Relaxed structures from a DFT study of the etch step (*O)2SiF2 + CF4(g) → (*O)SiF3 + *OCF3 (CF4 breaking the Si-O back bond; once the site has reacted with 1 HF) on amorphous SiO2 with 4.1 F per nm²

They can include metastable forms, forms that only their symmetry keeps from distorting, and reference structures, such as a clean host or a free molecule. Many lattices were held, and may come from another functional. Learned potentials proposed many of the starting structures, and made any amorphous part.

A slab (1 C, 11 F, 7 H, 54 O and 29 Si atoms), relaxed in r2SCAN+rVV10 with the first 34 atoms held:
102
Lattice="12.0481 0 0 -0.1842 12.0409 0 0 0 25" pbc="T T F"
H 6.495 8.504 6
H 1.397 2.37 6.221
H 5.891 4.253 6.189
H 11.44 11.547 6.235
O 0.269 11.591 6.618
O 0.771 2.226 6.933
O 8.161 3.645 7.092
H 10.633 4.226 7.212
Si 6.606 3.958 7.436
Si 6.571 8.685 7.449
Si 0.771 0.764 7.654
O 7.192 10.182 7.744
H 2.94 4.14 7.884
Si 9.444 3.98 8.027
O 5.941 2.668 8.148
O 7.549 7.546 8.092
O 5.076 8.57 8.086
O 2.237 0.405 8.21
O 6.488 5.182 8.481
O 9.145 0.083 8.704
O 11.695 0.874 8.784
O 9.067 5.368 8.81
O 3.884 10.753 8.875
O 9.703 2.679 8.951
Si 7.654 6.183 8.968
Si 7.948 10.878 9.001
Si 3.326 0.06 9.347
Si 10.2 1.178 9.301
Si 4.285 9.267 9.312
O 8.806 9.659 9.647
O 2.968 8.441 9.835
O 6.863 11.426 10.101
O 5.329 9.28 10.562
O 2.308 11.819 10.685
Si 2.942 4.268 9.353
O 2.976 5.866 9.494
Si 5.34 2.515 9.636
O 4.487 1.143 9.659
O 4.31 3.694 10.007
O 1.705 3.583 10.18
O 7.347 6.478 10.527
O 6.607 2.665 10.629
Si 2.868 7.021 10.59
O 10.243 1.033 10.904
Si 9.275 9.528 11.198
O 1.457 6.787 11.352
O 10.83 9.878 11.371
O 4.168 7.046 11.567
Si 1.261 3.243 11.718
Si 7.167 11.554 11.708
O 11.7 3.058 11.778
O 9.001 8.052 11.777
O 9.042 3.145 11.903
Si 4.991 8.409 11.922
Si 7.526 2.564 11.957
Si 7.688 7.127 11.96
Si 10.365 2.182 12.05
O 8.399 10.583 12.054
Si 2.049 0.272 12.15
O 7.73 0.99 12.188
O 2.013 1.894 12.23
O 0.359 11.776 12.304
O 6.431 7.995 12.526
O 1.663 4.513 12.666
Si 11.654 10.397 12.658
Si 1.221 6.07 12.789
O 5.981 11.183 12.763
O 4.026 9.251 12.901
F 4.55 4.661 13.017
O 8.02 5.985 13.046
O 0.634 9.211 13.038
O 6.742 3.28 13.169
O 11.731 6.138 13.339
O 2.788 11.6 13.276
O 10.407 1.459 13.483
F 4.431 2.208 13.67
Si 5.291 3.516 13.788
O 2.028 7.037 13.836
O 10.676 10.821 13.881
Si 3.423 10.288 13.989
Si 1.293 8.428 14.305
Si 6.064 11.208 14.384
Si 10.707 0.27 14.534
Si 8.454 5.858 14.587
O 6.621 0.668 14.924
F 8.822 4.362 14.886
Si 11.316 6.586 14.856
O 9.724 6.791 14.93
O 2.362 9.47 14.916
F 7.186 10.219 14.876
O 4.633 10.763 14.953
F 0.052 0.621 15.2
F 5.408 3.937 15.285
O 0.065 7.947 15.263
F 7.262 6.285 15.508
O 9.525 0.251 15.619
F 11.735 5.441 15.851
H 9.116 11.456 16.036
C 6.595 1.058 16.218
F 7.358 2.125 16.383
F 5.348 1.362 16.604
F 7.032 0.079 17.039

A slab (1 C, 11 F, 7 H, 54 O and 29 Si atoms), relaxed in r2SCAN+rVV10 with the first 34 atoms held:
102
Lattice="12.0481 0 0 -0.1842 12.0409 0 0 0 25" pbc="T T F"
H 6.495 8.504 6
H 1.397 2.37 6.221
H 5.891 4.253 6.189
H 11.44 11.547 6.236
O 0.269 11.59 6.618
O 0.771 2.226 6.933
O 8.161 3.645 7.092
H 10.634 4.226 7.212
Si 6.606 3.958 7.436
Si 6.571 8.685 7.449
Si 0.771 0.764 7.654
O 7.192 10.182 7.744
H 2.94 4.14 7.884
Si 9.444 3.98 8.027
O 5.941 2.668 8.148
O 7.549 7.546 8.092
O 5.076 8.57 8.086
O 2.237 0.405 8.21
O 6.488 5.182 8.481
O 9.145 0.083 8.704
O 11.695 0.874 8.784
O 9.067 5.368 8.81
O 3.884 10.753 8.875
O 9.703 2.679 8.951
Si 7.654 6.183 8.968
Si 7.948 10.878 9
Si 3.326 0.06 9.346
Si 10.2 1.178 9.301
Si 4.285 9.267 9.312
O 8.806 9.659 9.647
O 2.968 8.441 9.835
O 6.863 11.426 10.101
O 5.329 9.28 10.562
O 2.308 11.819 10.685
Si 2.937 4.27 9.35
O 2.964 5.868 9.494
Si 5.333 2.52 9.634
O 4.486 1.145 9.66
O 4.309 3.703 9.996
O 1.708 3.574 10.18
O 7.347 6.484 10.523
O 6.605 2.69 10.624
Si 2.865 7.022 10.591
O 10.257 1.041 10.905
Si 9.269 9.531 11.201
O 1.456 6.793 11.359
O 10.821 9.895 11.383
O 4.168 7.037 11.568
Si 1.282 3.245 11.726
Si 7.154 11.55 11.71
O 11.718 3.071 11.793
O 9.003 8.053 11.778
Si 7.544 2.56 11.923
O 9.049 3.149 11.875
Si 4.995 8.402 11.922
Si 10.38 2.196 12.045
Si 7.694 7.122 11.961
O 8.388 10.581 12.056
Si 2.053 0.27 12.152
O 7.729 0.993 12.176
O 2.025 1.893 12.242
O 0.361 11.782 12.317
O 6.432 7.981 12.527
O 1.708 4.519 12.66
Si 11.642 10.411 12.672
F 4.993 4.52 12.813
Si 1.236 6.068 12.796
O 5.968 11.192 12.763
F 4.81 2.357 12.901
O 4.026 9.242 12.9
O 8.045 5.968 13.021
O 0.613 9.216 13.052
O 6.808 3.309 13.192
O 2.797 11.6 13.273
C 5.492 3.424 13.396
O 11.75 6.111 13.355
O 10.398 1.476 13.479
O 2.033 7.048 13.838
O 10.663 10.845 13.892
Si 3.428 10.283 13.987
Si 1.285 8.431 14.31
Si 6.053 11.261 14.391
Si 10.691 0.297 14.536
F 9.231 4.231 14.533
Si 8.587 5.665 14.497
F 5.232 3.496 14.699
Si 11.333 6.561 14.875
O 9.732 6.719 14.942
O 2.357 9.475 14.913
F 7.184 10.284 14.895
O 6.551 0.696 14.951
O 4.63 10.765 14.951
F 0.028 0.636 15.221
O 0.061 7.939 15.268
F 7.401 5.726 15.515
O 9.484 0.31 15.601
F 11.781 5.436 15.88
H 9.159 11.576 16.151
F 7.641 2.659 16.275
Si 6.74 1.392 16.389
F 5.347 1.816 16.966
F 7.36 0.374 17.414
